First-principles data

DFT-r2SCAN gives a (112)-oriented surface of SrAuCd (space group Pnma) a specific surface energy of 0.7 J m⁻². DFT-r2SCAN predicts that LaPd4Au2 (space group I4/mmm) has a shear modulus G of 34 GPa and an E-modulus of 95 GPa.